Bi dissolved in Ag at 480°C under +1.5 GPa; DFT-PBEsol (remark: positive pressure is hydrostatic tension); impurity–vacancy exchange barrier 0.375 eV; relaxation volume V_rel of the solute atom 11.1 Å^3; frequency prefactor 1.87 THz
Sb dissolved in Ag at 415°C under −1.4 GPa; DFT-PBEsol (remark: positive pressure is hydrostatic tension); impurity–vacancy exchange barrier 0.524 eV; relaxation volume V_rel of the solute atom 6.74 Å^3
Mg dissolved in Cu at 505°C under +0.6 GPa; our DFT code (LDA) (remark: positive pressure is hydrostatic tension); impurity–vacancy exchange barrier 0.325 eV; relaxation volume V_rel of the solute atom 5.07 Å^3; frequency prefactor 6.17 THz; log base 10 of the solute diffusivity in square centimeters per second -14.95
Sb dissolved in Cu at 345°C under +0.4 GPa; VASP (PBE) (remark: positive pressure is hydrostatic tension); impurity–vacancy exchange barrier 0.441 eV; log base 10 of the solute diffusivity in square centimeters per second -13.26
Mg dissolved in Al at 220°C under +0.6 GPa; DFT-PBEsol (remark: positive pressure is hydrostatic tension); impurity–vacancy exchange barrier 0.431 eV; relaxation volume V_rel of the solute atom 4.80 Å^3; frequency prefactor 5.43 THz
copper containing trace aluminum at 650 °C; our DFT code (LDA); impurity–vacancy exchange barrier 0.594 eV; relaxation volume V_rel of the solute atom 2.97 Å^3; impurity diffusion activation energy 2.18 eV; log base 10 of the solute diffusivity in square centimeters per second -13.47
Tl in Cu at 480 °C and +1.5 GPa; VASP (PBE) (remark: positive pressure is hydrostatic tension); impurity–vacancy exchange barrier 0.156 eV; relaxation volume V_rel of the solute atom 13.7 Å^3; frequency prefactor 1.47 THz; log base 10 of the solute diffusivity in square centimeters per second -11.26
Sn dissolved in Rh at 750°C under −1.3 GPa; DFT-PBEsol (remark: positive pressure is hydrostatic tension); impurity–vacancy exchange barrier 0.846 eV; frequency prefactor 2.69 THz
Pb in Ag at 415 °C and −0.5 GPa; VASP (PBE) (remark: positive pressure is hydrostatic tension); impurity–vacancy exchange barrier 0.298 eV; frequency prefactor 1.41 THz; impurity diffusion activation energy 1.25 eV; log base 10 of the solute diffusivity in square centimeters per second -11.10
Pb dissolved in Ir at 800°C under +1.5 GPa; VASP (PBE) (remark: positive pressure is hydrostatic tension); impurity–vacancy exchange barrier 0.356 eV; frequency prefactor 1.92 THz; impurity diffusion activation energy 2.79 eV; log base 10 of the solute diffusivity in square centimeters per second -15.86
Pb dissolved in Cu at 340°C under −0.5 GPa; our DFT code (LDA) (remark: positive pressure is hydrostatic tension); impurity–vacancy exchange barrier 0.210 eV; relaxation volume V_rel of the solute atom 13.6 Å^3; frequency prefactor 2.23 THz; log base 10 of the solute diffusivity in square centimeters per second -15.06